{"formula": "amorphous In-Ga-O with In:Ga = 2:1", "case": "O atom (of a hydroxyl; neighbours Ga at 1.96 Å (which has 5 O), Ga at 2.28 Å (5 O), In at 2.28 Å (6 O); H at 0.990 Å; 0.99 Å from the defect) at interstitial H (charge +1; as a hydroxyl; nearest metals Ga at 2.4 Å, In at 2.6 Å, Ga at 2.7 Å, In at 2.7 Å and Ga at 2.8 Å), spectral broadening 1 eV, measured ZnO peak used as the energy calibration standard", "xc": "r2SCAN with a full core hole", "remark": "such values missed their lab check; a learned potential made the glass", "X-ray absorption onset E_onset at the O K edge (0.25 Mb criterion) [eV]": 534.15, "intensity-weighted mean energy of the O K-edge absorption (528–548 eV) [eV]": 539.35, "position of the 1st of 3 absorption peaks at the O K edge [eV]": 535.8, "O K-edge XAS peak position (peak 2 of 3) [eV]": 537.5, "O K-edge absorption peak energy (3rd of 3 peaks) [eV]": 539.1}
{"formula": "amorphous In-Ga-O with In:Ga = 1:5", "case": "O atom (neighbours Ga at 1.83 Å (which has 4 O), Ga at 1.90 Å (5 O), In at 2.11 Å (6 O)), defect-free quenched configuration #5, spectral broadening 1 eV, measured ZnO peak used as the energy calibration standard", "xc": "r2SCAN with half a core hole", "remark": "such values missed their lab check; a learned potential made the glass", "X-ray absorption onset E_onset at the O K edge (0.25 Mb criterion) [eV]": 532.47, "intensity-weighted mean energy of the O K-edge absorption (528–548 eV) [eV]": 539.42, "position of the 1st of 3 absorption peaks at the O K edge [eV]": 533.9, "O K-edge XAS peak position (peak 2 of 3) [eV]": 540.2, "O K-edge absorption peak energy (3rd of 3 peaks) [eV]": 544.9}